DFT results

## N2 Pb1 Si1 V4 in P2/m
DFT-PBEsol results
mean distance from the V site to its 3 nearest neighbours: 1.994 Å